## Zr at the Ir(111)/TiN(111) coincidence interface with Ti-terminated TiN, 1 solute per 1.02 nm², 16:13 surface unit cell match, twist angle 13.9°, TiN strain 0.8% and 0.8%
DFT (PBEsol) results
remark: not checked against measurements; an idealized interface, with no sites tried inside the TiN
segregation energy at the most stable site, relative to a substitutional site in bulk Ir (negative = favorable segregation): -0.02 eV